Calculated properties

[PBEsol+D3] ordered In0.5Al0.5Sb [R3m], (11-20) surface, 9.0 Å thick film: calculated lowest direct bandgap = 1.075 eV